{"compound": "gas-phase dissociative electron attachment e⁻ + C2H3F → CH2=CF + H⁻", "system": "parent molecule: fluoroethylene", "method": "CCSD(T)//ωB97X-D3(BJ)", "remark": "not checked against measurements", "thermochemical threshold energy at 0 K [eV]": 4.06}
{"compound": "amorphous SiO2 with 4.1 OH per nm²", "system": "reaction O-H* + HfCl4 → O-HfCl3* + HCl at a full inhibitor layer of CF3COOH (bound by CF3COOH + OH* → C2O2F3* + H2O; 3.4 per nm²), 1.45 nm² cell, gas at 10 Pa", "method": "transition-state theory on HSE06-D3(BJ)//r2SCAN+rVV10", "remark": "not checked against measurements; one patch of a glass that a learned potential made; the slab has a lower form; with estimated vibrations", "log10 of the net rate per site in s⁻¹, ignoring competing reactions (150 °C)": -10.7, "log10 of the net rate per site in s⁻¹, ignoring competing reactions (250 °C)": -8.8, "log10 of the net rate per site in s⁻¹, ignoring competing reactions (350 °C)": -7.5}
{"compound": "Ge_Pd defect 2.3 Å below the Pd(111) surface", "method": "rev-vdW-DF2", "remark": "this method missed its lab check on pure metals", "substitution energy (Ge taken from solid Ge, Pd returned to solid Pd) [eV]": -1.73, "segregation energy (from the like site 4.5 Å deep, negative if this site is favored) [eV]": -0.06}
{"compound": "bare Rh(111) slab", "system": "F atom (bonded to 3 Rh of the surface; one of 2 alike) of reacted NF3 (split into N (on Rh) and 3 × F (on Rh)), at a coverage of 1.01/nm²", "method": "PBEsol ΔSCF on r2SCAN+rVV10 geometries", "remark": "its lab check passed, but had no case like this; other products may be lower", "core-level F 1s binding energy (from the Fermi level, calibrated to one measured line) [eV]": 682.79}